DFT results

| Compound | System | Method | Remark | Initial-state Ga 1s binding-energy shift (relative to its element's mean in the defect-free film) [eV] | Initial-state Ga 1s binding-energy shift (relative to the same atom without the defect) [eV] |
|---|---|---|---|---|---|
| non-crystalline InGaZnO4 | Ga atom (bonded to 4 O; to 5 O without the defect; 3.81 Å from the defect) at interstitial H (charge +1; as a hydroxyl; nearest metals Ga at 2.3 Å, Zn at 2.6 Å, In at 2.8 Å, In at 2.9 Å and In at 3.0 Å) | DFT-r2SCAN | not checked against measurements; a learned potential made the glass; includes a lasting rearrangement of the glass; without the cell's charged background, about 0.2 eV higher per unit of positive charge; with the core hole its sign may differ | 0.08 | 0.18 |
| amorphous phase of In-Ga-Zn-O with 1:1:4 cation stoichiometry | Ga atom (bonded to 4 O; 3.44 Å from the defect) at an O vacancy holding one H (charge +1; as H on metal; the missing O was bonded to 2 Ga and 1 Zn; nearest metals Zn at 1.9 Å, Ga at 1.9 Å, Ga at 1.9 Å, Ga at 3.2 Å and Ga at 3.4 Å) | DFT-r2SCAN | not checked against measurements; a learned potential made the glass; without the cell's charged background, about 0.2 eV higher per unit of positive charge; with the core hole its sign may differ | 0.38 | 0.04 |
| non-crystalline Ga2O3 | Ga atom (bonded to 4 O; 2.63 Å from the defect) at an O vacancy holding two H (charge +2; as one H on metal and a hydroxyl; the missing O was bonded to 3 Ga; nearest metals Ga at 1.8 Å, Ga at 1.9 Å, Ga at 2.2 Å, Ga at 2.8 Å and Ga at 2.9 Å) | DFT-r2SCAN | not checked against measurements; a learned potential made the glass; without the cell's charged background, about 0.2 eV higher per unit of positive charge; with the core hole its sign may differ | 0.58 | 0.23 |
| amorphous phase of In-Ga-Zn-O with 3:1:2 cation stoichiometry | Ga atom (bonded to 4 O; 3.27 Å from the defect) at an O vacancy holding two H (charge 0; as two H on metals; the missing O was bonded to 2 In and 1 Ga; nearest metals Ga at 1.8 Å, In at 2.1 Å, In at 2.4 Å, Ga at 3.4 Å and Zn at 3.5 Å) | DFT-r2SCAN | not checked against measurements; a learned potential made the glass; with the core hole its sign may differ | -0.03 | 0.04 |